DFT results

gas-phase dissociative electron attachment e⁻ + SiMe2(iBu) → SiMe2 + iBu⁻ / ωB97M-V//ωB97X-D3(BJ) (remark: not checked against measurements) / thermochemical reaction threshold ΔE(0 K): 2.39 eV
the gas-phase dissociative electron attachment e⁻ + Zr(MeCp)Me(OMe) → ZrMe(OMe)⁻ + MeCp / PBE0-D3(BJ)//ωB97X-D3(BJ) (remark: not checked against measurements) / thermochemical reaction threshold ΔE(0 K): 3.99 eV
gas-phase dissociative electron attachment e⁻ + c-C4F8O → C4F7O⁻ (SMILES F[C]1OC(F)(F)C(F)(F)C1(F)F) + F, parent molecule: octafluorotetrahydrofuran / r²SCAN-D4//ωB97X-D3(BJ) (remark: not checked against measurements) / thermochemical reaction threshold ΔE(0 K): 2.98 eV
dissociative electron attachment to gas-phase ZrCl₂(OH) forming OH⁻ and ZrCl₂ / B2GP-PLYP-D3(BJ)//ωB97X-D3(BJ) (remark: not checked against measurements) / thermochemical reaction threshold ΔE(0 K): 3.98 eV
gas-phase dissociative electron attachment e⁻ + SiF(OMe)3 → SiF(OMe)2⁻ + OCH3 / ωB97M-V//ωB97X-D3(BJ) (remark: not checked against measurements) / thermochemical reaction threshold ΔE(0 K): 3.52 eV
gas-phase dissociative electron attachment e⁻ + Ta(iPr)Cl4 → Ta(iPr)Cl3⁻ + Cl / ωB97M-V//ωB97X-D3(BJ) (remark: not checked against measurements) / thermochemical reaction threshold ΔE(0 K): 2.32 eV
the gas-phase dissociative electron attachment e⁻ + AlH3(AsH3) → AlH3⁻ + AsH3 / ωB97M-V//ωB97X-D3(BJ) (remark: not checked against measurements) / thermochemical reaction threshold ΔE(0 K): 0.16 eV
TaHCl₂⁻ formation by electron attachment to gas-phase TaHCl₃ with loss of a neutral chlorine atom / CCSD(T)//ωB97X-D3(BJ) (remark: not checked against measurements; a ground state's spin is unsure) / thermochemical reaction threshold ΔE(0 K): 3.46 eV
the gas-phase ion-pair formation e⁻ + BH2I → BHI⁺ + H⁻ + e⁻ / CCSD(T)//ωB97X-D3(BJ) (remark: not checked against measurements) / thermochemical reaction threshold ΔE(0 K): 10.92 eV
gas-phase EI fragmentation SiHClI + e⁻ → [SiHCl]⁺ + I + 2e⁻ / B2GP-PLYP-D3(BJ)//ωB97X-D3(BJ) (remark: not checked against measurements) / thermochemical reaction threshold ΔE(0 K): 10.98 eV
gas-phase dissociative ionization e⁻ + AlBr3(py) → AlBr3⁺ + pyridine + 2 e⁻, py: pyridine / ωB97M-V//ωB97X-D3(BJ) (remark: not checked against measurements) / thermochemical reaction threshold ΔE(0 K): 12.14 eV
gas-phase electron-impact dissociative ionization BOF₂ + e⁻ → O⁺ + BF₂ + 2e⁻ / r²SCAN-D4//ωB97X-D3(BJ) (remark: not checked against measurements) / thermochemical reaction threshold ΔE(0 K): 19.40 eV
the gas-phase dissociative ionization e⁻ + GeMeI → GeMe⁺ + I + 2 e⁻ / CCSD(T)//ωB97X-D3(BJ) (remark: not checked against measurements) / thermochemical reaction threshold ΔE(0 K): 9.83 eV
gas-phase ion-pair formation e⁻ + SiMe3(vinyl) → SiMe3⁺ + C2H3⁻ + e⁻ / CCSD(T)//ωB97X-D3(BJ) (remark: not checked against measurements) / thermochemical reaction threshold ΔE(0 K): 9.89 eV
the gas-phase dissociative ionization e⁻ + GeEt2Cl2 → GeEt2Cl + Cl⁺ + 2 e⁻ / PBE0-D3(BJ)//ωB97X-D3(BJ) (remark: not checked against measurements) / thermochemical reaction threshold ΔE(0 K): 17.23 eV
gas-phase EI fragmentation WF₂(NH₂) + e⁻ → [WF(NH₂)]⁺ + F + 2e⁻ / ωB97M-V//ωB97X-D3(BJ) (remark: not checked against measurements; a ground state's spin is unsure) / thermochemical reaction threshold ΔE(0 K): 13.31 eV
dissociative electron capture by CrF to give Cr + F⁻ in the gas phase / PBE0-D3(BJ)//ωB97X-D3(BJ) (remark: not checked against measurements) / thermochemical reaction threshold ΔE(0 K): 1.54 eV
gas-phase EI fragmentation CuBr₂ + e⁻ → [CuBr]⁺ + Br + 2e⁻ / PBE0-D3(BJ)//ωB97X-D3(BJ) (remark: not checked against measurements; the double hybrid and the other functionals disagree) / thermochemical reaction threshold ΔE(0 K): 11.79 eV
the gas-phase dissociative electron attachment e⁻ + InH3(SMe2) → InH2(SMe2)⁻ + H / CCSD(T)//ωB97X-D3(BJ) (remark: not checked against measurements) / thermochemical reaction threshold ΔE(0 K): 2.00 eV
dissociative electron attachment to gas-phase BrCN yielding Br⁻ and CN, parent molecule: cyanogen bromide / CCSD(T)//ωB97X-D3(BJ) (remark: not checked against measurements) / thermochemical reaction threshold ΔE(0 K): 0.45 eV
gas-phase dissociative ionization e⁻ + MoCpH(CO)2 → MoCp(CO)2⁺ + H + 2 e⁻ / B2GP-PLYP-D3(BJ)//ωB97X-D3(BJ) (remark: not checked against measurements; a ground state's spin is unsure) / thermochemical reaction threshold ΔE(0 K): 9.70 eV
gas-phase dissociative electron attachment e⁻ + SH(NEt2) → S(NEt2) + H⁻ / r²SCAN-D4//ωB97X-D3(BJ) (remark: not checked against measurements) / thermochemical reaction threshold ΔE(0 K): 2.07 eV
gas-phase electron-impact dissociative ionization e + Ni(CO)₂(PF₃) → Ni(CO)(PF₃)⁺ + CO + 2e / B2GP-PLYP-D3(BJ)//ωB97X-D3(BJ) (remark: not checked against measurements; the double hybrid and the other functionals disagree) / thermochemical reaction threshold ΔE(0 K): 10.67 eV
gas-phase dissociative ionization e⁻ + GeH2Et2 → GeHEt2 + H⁺ + 2 e⁻ / B2GP-PLYP-D3(BJ)//ωB97X-D3(BJ) (remark: not checked against measurements) / thermochemical reaction threshold ΔE(0 K): 17.12 eV
gas-phase electron-impact dissociative ionization SnCl₄ + e⁻ → Cl⁺ + SnCl₃ + 2e⁻ / B2GP-PLYP-D3(BJ)//ωB97X-D3(BJ) (remark: not checked against measurements) / thermochemical reaction threshold ΔE(0 K): 16.37 eV
gas-phase electron-impact dissociative ionization e + NbCl₅(CO) → NbCl₅⁺ + CO + 2e / PBE0-D3(BJ)//ωB97X-D3(BJ) (remark: not checked against measurements) / thermochemical reaction threshold ΔE(0 K): 10.42 eV
gas-phase dissociative ionization e⁻ + Nb(O)Me3 → NbMe3 + O⁺ + 2 e⁻ / PBE0-D3(BJ)//ωB97X-D3(BJ) (remark: not checked against measurements) / thermochemical reaction threshold ΔE(0 K): 21.68 eV
gas-phase ion-pair formation e⁻ + PH(iPr) → PH⁻ + iPr⁺ + e⁻ / B2GP-PLYP-D3(BJ)//ωB97X-D3(BJ) (remark: not checked against measurements) / thermochemical reaction threshold ΔE(0 K): 9.03 eV
gas-phase dissociative electron attachment e⁻ + PdCp(NH2) → PdCp⁻ (rearranged) + NH2 / ωB97M-V//ωB97X-D3(BJ) (remark: not checked against measurements) / thermochemical reaction threshold ΔE(0 K): 0.86 eV
gas-phase dissociative ionization e⁻ + W(CO)4(NCMe) → W(CO)4 + MeCN⁺ + 2 e⁻, NCMe: acetonitrile / PBE0-D3(BJ)//ωB97X-D3(BJ) (remark: not checked against measurements) / thermochemical reaction threshold ΔE(0 K): 13.44 eV
formation of a rearranged CF₃CH₂⁺ ion via e⁻ + CH₃CF₃ → CF₃CH₂⁺ + H + 2e⁻ in the gas phase, parent molecule: 1,1,1-trifluoroethane / PBE0-D3(BJ)//ωB97X-D3(BJ) / thermochemical reaction threshold ΔE(0 K): 13.29 eV
SOF₃⁻ formation by electron attachment to gas-phase SOF₄ with loss of a neutral fluorine atom / B2GP-PLYP-D3(BJ)//ωB97X-D3(BJ) (remark: not checked against measurements) / thermochemical reaction threshold ΔE(0 K): -0.76 eV